First-principles data

formula  symmetry  case  theory  remark  result
AlN(0001) with θ(NH2) = 0.75 and θ(NH3) = 0.25 per top-layer Al atom  -  reaction N-H* + Ru(chd)(CO)3 → N-Ru(CO)3(chd·H)* (with further changes of bonds; Ru(chd)(CO)3 = tricarbonyl(1,3-cyclohexadiene)ruthenium), 1.00 nm² cell  rev-vdW-DF2//r2SCAN+rVV10  r2SCAN+rVV10 missed its lab check on barriers; the polar slab has an unscreened field  transition-state energy relative to the adsorbed state 2.61 eV; TS energy relative to separated reactants 2.10 eV
Pca2₁ Hf0.75Zr0.25O2 with 3.12% Sr on cation sites, compensated by vacancies on 1.56% of O sites  -  stress-free, one quasi-random Hf23Zr8SrO63 cell  DFT-LDA  -  mean static k value at fixed strain 22.0; low-frequency dielectric constant along [100], the long axis, at constant strain 19.7; κ along b (static, fixed strain) 23.6; static dielectric constant parallel to the polarization axis c at constant strain 22.8
the second transition state in the aqueous cleavage of the Si-O bond of Si(OSiH3)2(CH3)-OSiH3 (a cluster model of a low-k organosilicate) by F⁻  -  3 further explicit waters, etchant at 1 mol/L, associative path; at this point: Si-O breaks  ωB97M-V/SMD//B3LYP-D4  -  Si-O Wiberg bond order (bond to the leaving group) 0.18; intrinsic atomic orbital partial charge on the central silicon atom 1.84 e; IAO atomic charge on the departing O atom -1.03 e
Al3V  I4/mmm  Va_Al, the 2b Al site, D022 structure  RPBE + dilute-defect thermodynamics  not checked against measurements  low-T effective defect formation energy, E_f^eff, for the on-stoichiometry crystal 1.52 eV
bare MgO(100)  -  O atom (in C2H3O2; bonded to C, and to Mg of the surface; accepting an H bond from O; one of 2 alike) of reacted acetic acid (split into C2H3O2 (on Mg) and H (on O)), coverage 0.71 per nm²  r2SCAN+rVV10  other products may be lower  bonded O–C distance 1.26 Å; adsorbate–substrate bond distance d(O–Mg) 2.07 Å; r(H···A) as hydrogen-bond acceptor from O–H 2.24 Å; z coordinate relative to the highest non-hydrogen atom of the slab without adsorbate 2.2 Å
GaN capped with SiO2 on its polar surfaces  -  Ga atom (bonded to 3 O at 1.80 to 1.83 Å and 1 N at 1.98 Å; 1.2 Å into the amorphous SiO2 from the interface at the N face (000-1) of GaN) in a stack  r2SCAN ΔSCF on HSE06 geometries  atoms' shifts narrowly missed their lab check; one small model of the interface; includes this model's interface dipole  Ga 2p CLS vs. mean BE inside GaN 0.20 eV
free-standing (010) slab of monoclinic (P21/c) ZrO2 with 6 cation layers  -  with 2 H2O taken up on each face per 27 Å² cell  HSE06 on r2SCAN+rVV10 geometries  not checked against measurements; sensitive to the arrangement of H; the k-mesh can miss a band edge  depth of the valence band maximum below the higher of the two surface vacuum levels 6.86 eV; IP (surface with the lower vacuum level) 6.30 eV; higher-vacuum-level-side electron affinity 1.50 eV; E_vac − E_CBM on the side where the vacuum level is lower 0.95 eV; theoretical VBM–CBM gap (counting any surface states) 5.36 eV
one Ne atom on free-standing monolayer h-BN with a six-atom hole (one ring) whose 6 rim atoms each carry one H  -  at the transition state for passing through  r2SCAN+rVV10  -  highest harmonic vibrational frequency of the guest (sheet fixed) 236 cm^-1; harmonic frequency of the adsorbate's 2nd highest mode (frozen substrate) 226 cm^-1
Ta  Im-3m  Zn on Ta's site  RPBE  the same calculation in PBEsol missed its lab check  V_rel -2.9 Å3; slope of the defect formation energy versus biaxial strain in the (110) plane (tensile positive) 33 meV/%; strain derivative of the defect formation energy under uniaxial tension along [100] 8 meV/%
Pca2₁ ZrO2 with 3.12% Zn on cation sites, compensated by vacancies on 1.56% of O sites  -  (001) film at -2% biaxial strain, one quasi-random Zr31ZnO63 cell  r2SCAN+rVV10  not checked against measurements  theoretical VBM–CBM gap (counting any defect levels) 3.92 eV
Si  -  nearest-neighbor B_Si–Pt_Si pair, charge -1, Cs symmetry  PBEsol at r2SCAN's lattice  -  minimum B-Si bond distance at the defect in the 64-site cell with one k-point 1.998 Å
cadmium–mercury neutral-atom pair in isolation  -  lowest electronic state found, positive if the Hg end is positive  scalar-relativistic r2SCAN  -  μ(R = 0.4 Å) 1.07 D; μ(R = 0.45 Å) -1.37 D; μ(R = 0.5 Å) -1.04 D; μ(R = 0.6 Å) 1.62 D; μ(R = 0.7 Å) 0.17 D; μ(R = 0.8 Å) 0.03 D
HfF4(100) facet  -  top Hf atom (originally bonded to 6 F) carrying 4 HCOO (the surface has 4 F fewer), 1.52 nm² cell  r2SCAN+rVV10  a state may be metastable  Bader charge of the Hf atom 2.94 e; total ligand charge by Bader partitioning -2.69 e; outward atomic displacement of Hf 0.14 Å; length of the shortest bond between Hf and a surface atom 2.08 Å; residual coordination number of the Hf atom to the surface 5
the Σ11 (113)[1-10] symmetric tilt grain boundary in bcc Nb  -  -  DFT (PBEsol)  not checked against measurements  work of separation 4.22 J/m^2
HfN(100) slab with Hf/N termination and a CH3O adsorbate layer  -  1.03 nm² cell  rev-vdW-DF2  the program warned about an electronic state  φ (coverage 1.0 nm⁻²) 2.96 eV; average Bader charge per adsorbate at a coverage of 1.0 nm⁻² -0.68 e; φ (coverage 7.8 nm⁻²) 3.17 eV; average Bader charge per adsorbate at a coverage of 7.8 nm⁻² -0.60 e; φ (coverage 8.8 nm⁻²) 3.19 eV; average Bader charge per adsorbate at a coverage of 8.8 nm⁻² -0.59 e
dissociation of adsorbed CH3CCC(CH3)O into adsorbed CH3CCCCH3 and O on the Al/Ni-terminated NiAl(110) surface  -  -  rev-vdW-DF2  -  C–O distance in the transition state, breaking bond 2.04 Å; imaginary frequency of the transition state (magnitude, rigid slab) 354 cm^-1; net QTAIM charge on the adsorbate in the transition state -2.55 e; ZPE correction to the forward barrier -0.08 eV